Computed values

crystal, symmetry, case, theory, remark, result
(10-10)-oriented LuIrSn surface, P-62m, slab thickness = 12.9 Å, r²SCAN, -, mean nearest-neighbor separation 2.755 angstrom; film thickness (nucleus to nucleus) 11.27 angstrom; minimum nearest-neighbour distance 2.677 angstrom
MgBe2P2, P-3m1, "neutral Be vacancy, 45-atom cell, from the pure elements", LDA, -, E_f 1.8 eV
Ga7Te10, R32, "Mo at the Te position (site 2 of 5), 1 out of 20", HSE06, -, substitutional energy 3.9 eV
W2IrRh, -, "film, in (110) orientation,, thickness ~8 Å, Ni replacing the outermost Rh atoms", PBEsol, -, mean nearest-neighbor separation 2.590 angstrom; z_max − z_min of the atomic positions 5.610 angstrom; separation between a replacement atom and the closest atom in the rest of the thin film 2.538 angstrom
(11-20)-oriented Mo3Ru5 surface, P-6m2, slab thickness = 5.5 Å, HISS, -, average DOS within approximately ±0.2 eV of the Fermi level 0.622 states/eV per atom
(100)-oriented IrB surface, Cmcm, slab thickness = 6.0 Å, r2SCAN+SOC, -, average DOS within approximately ±0.2 eV of the Fermi level 0.398 states/eV per atom
InBiTe, Pnma, -, LDA, -, calculated band gap 0.5 eV
(11-20)-oriented CsLaTe2 surface, R3m, slab thickness = 9.3 Å, PBEsol+D3(BJ), -, IP 4.1 eV
ordered Hf0.5Ti0.5GeO4, Imm2, -, LDA, -, calculated largest eigenvalue gap in the neighborhood of the Fermi level 1.496 eV; calculated energy gap between occupied and unoccupied states 1.496 eV
TlO3Cl, R3m, -, BEEF-vdW, doubtful: it relaxed to a cell whose proportions differ from the given one's by over 8%, hole effective mass m_h* harmonically averaged over directions 7.460 m_e
(100)-oriented Sr2ScO3Cl surface, P4/nmm, slab thickness = 4.1 Å, PBEsol, -, electron affinity (EA) 1.9 eV
Rb2Sr4Bi2O9F, Pmmm, dopant pair: middle, TPSSh, doubtful: it includes the strain energy of another functional's geometry, energy of the pair relative to the two isolated defects 0.368 eV
SrCF, C2/m, "(010) surface, 10.2 Å film", vdW-DF3-opt1, -, IP 4.7 eV
ordered PbS0.375Se0.375Te0.25, Pm, "Al at the Pb position (site 1 of 8), 1 out of 16", PBEsol, -, calculated largest eigenvalue gap in the neighborhood of the Fermi level 0.392 eV; calculated energy gap between occupied and unoccupied states 0.000 eV
(100)-oriented Fe2Ge surface, I4/mmm, slab thickness = 7.6 Å, r²SCAN, -, workfunction 4.1 eV
Zr3Ta2C5, -, "film, in (100) orientation,, slab thickness ca. 14 Å, Miller indices {211} in the underlying cubic lattice, Cr substitution at the outermost Ta positions", PBEsol, -, mean nearest-neighbor separation 2.144 angstrom; z_max − z_min of the atomic positions 12.75 angstrom; separation between a replacement atom and the closest atom in the rest of the thin film 1.887 angstrom
(100)-oriented ordered Ga0.6Al0.4P0.6Sb0.4 surface, Imm2, slab thickness = 6.1 Å, HISS, doubtful: it includes the strain energy of another functional's geometry, surface energy per unit area 0.8 J/m^2
(110)-oriented RuNi4Ga5 surface, P4/mmm, slab thickness = 8.3 Å, r2SCAN+rVV10, -, surface energy per unit area 1.6 J/m^2
bcc Ta, -, "substitutional Hf dopant, 1 out of 32", r²SCAN, -, substitutional energy 0.4 eV
PdAgZnIn, F-43m, "Ni at the Zn position, 1 out of 8", PBEsol, -, average DOS within approximately ±0.4 eV of the Fermi level 0.311 states/eV per atom
BaVAsO6, P312, -, HISS, -, conduction-band effective mass 1.11 m_e
(001)-oriented CoPd2 surface, I4/mmm, slab thickness = 5.5 Å, MACE-MPA-0 (machine-learned potential), -, surface energy per unit area 1.3 J/m^2
Au3Sn2Sb2, P-1, -, r²SCAN, -, average DOS within approximately ±0.4 eV of the Fermi level 0.397 states/eV per atom
(100)-oriented Pt2Pd2Sn surface, C2/m, slab thickness = 9.4 Å, r²SCAN, -, workfunction 4.8 eV